formula & symmetry & method & electron band mass [m_e] \\
\hline
Rb2MnV2O7 & P42/mnm & r²SCAN+U & 21.00 \\